Q: What does DFT (PBEsol) give for Ba2SrMg3O6 (C2)?
A: The enthalpy of formation is -2.6 eV atom⁻¹.

Task: estimate the HSE06 hybrid DFT result for Y2Pt3Cu (P6_3/mmc) (remark: doubtful: it includes the strain energy of another functional's geometry).
Answer: enthalpy of formation -1.1 eV atom⁻¹

Q: What does DFT (PBEsol) give for Na4Al2Sc2Te3Se5 (Cm)?
A: The enthalpy of formation is -1.1 eV atom⁻¹.

Task: estimate the r2SCAN meta-GGA result for ordered Ta0.5Nb0.5Pt2Al5 (Cmmm).
Answer: enthalpy of formation -0.7 eV atom⁻¹

Task: estimate the r2SCAN meta-GGA result for B5P2AsSb2 (R3m).
Answer: enthalpy of formation 0.1 eV atom⁻¹

Task: estimate the r2SCAN+D3(BJ)-ATM result for ordered Mg2In2.5Ga0.5 (P-1).
Answer: enthalpy of formation -0.1 eV atom⁻¹

Task: estimate the DFT-LDA result for ZrCuSn (P-6m2) (remark: doubtful: it includes the strain energy of another functional's geometry).
Answer: enthalpy of formation -0.4 eV atom⁻¹

Task: estimate the DFT (PBEsol) result for Ba3Zr2PbO9 (P-3m1).
Answer: enthalpy of formation -2.9 eV atom⁻¹

Q: What does r2SCAN meta-GGA give for Rb2MnF5 (P4/mmm) (remark: not the ground state)?
A: The enthalpy of formation is -3.0 eV atom⁻¹.

Task: estimate the PET-OMat-S (machine-learned potential) result for ordered AgInS0.5Te0.5Se (C2).
Answer: enthalpy of formation -0.4 eV atom⁻¹

Q: What does vdW-DF3-opt1 give for Ti3Cu2Ga (P4/mmm) (remark: doubtful: it includes the strain energy of another functional's geometry)?
A: The enthalpy of formation is -0.2 eV atom⁻¹.

Task: estimate the DFT-LDA result for LaYSeS (R3m) (remark: doubtful: it includes the strain energy of another functional's geometry).
Answer: enthalpy of formation -2.2 eV atom⁻¹